DFT results

- O9Ta3Y in P21/m: Boltzmann equation in r2SCAN ratio of coherence conductivity κ_c to total lattice thermal conductivity κ_L at room temperature (BTE with the r2SCAN functional) 10.27 %, ratio of maximum to minimum directional lattice thermal conductivity at room temperature from the Boltzmann transport equation with the r2SCAN functional 1.88, lattice thermal conductivity along the least conductive direction at room temperature (r2SCAN) 4.37 W/mK, mean relative phonon linewidth at room temperature (BTE, r2SCAN) 2.30 %, direction-averaged lattice contribution to the thermal conductivity at room temperature from Boltzmann transport theory at the r2SCAN level 5.80 W/mK
- AlAsO3 in R-3: Boltzmann equation in r2SCAN+rVV10 (remark: relaxed again to a c axis 15% shorter than its try's) ratio of coherence conductivity κ_c to total lattice thermal conductivity κ_L at room temperature (BTE with the r2SCAN functional) 0.94 %
- zinc-blende GeSi in F-43m: Boltzmann equation in r2SCAN ratio of coherence conductivity κ_c to total lattice thermal conductivity κ_L at room temperature (BTE with the r2SCAN functional) 0.23 %, ratio of maximum to minimum directional lattice thermal conductivity at room temperature from the Boltzmann transport equation with the r2SCAN functional 1.00, minimum over directions of the lattice thermal conductivity κ_l at room temperature from r2SCAN Boltzmann transport 135.15 W/mK, mean relative phonon linewidth at room temperature (BTE, r2SCAN) 0.16 %, direction-averaged lattice contribution to the thermal conductivity at room temperature from Boltzmann transport theory at the r2SCAN level 135.15 W/mK, direction-averaged κ_L (r2SCAN, 300 K, 20 nm grains) 10.39 W/mK
- Ra4OF6 in P42/nmc: Boltzmann equation in r2SCAN ratio of coherence conductivity κ_c to total lattice thermal conductivity κ_L at room temperature (BTE with the r2SCAN functional) 6.47 %, ratio of maximum to minimum directional lattice thermal conductivity at room temperature from the Boltzmann transport equation with the r2SCAN functional 1.16, minimum over directions of the lattice thermal conductivity κ_l at room temperature from r2SCAN Boltzmann transport 3.44 W/mK, mean relative phonon linewidth at room temperature (BTE, r2SCAN) 3.49 %, avg. lattice thermal conductivity (LTC) at room temperature with the r2SCAN meta-GGA 3.81 W/mK